First-principles data

IrAl (Pm-3m), S trapped at a vacancy of Ir, S next to 8 Al and 1 Ir by PBEsol on rescaled r2SCAN geometries (remark: not checked against measurements; the real crystal is probably full of vacancies, unlike this ideal one; the small cell strains the interstitial, raising its energy) → E_b of interstitial S to the vacancy (no ZPE, E_b > 0 for attraction) 3.70 eV, S–vacancy binding energy (relative to interstitial S, positive for attraction, with r2SCAN ZPE correction) 3.74 eV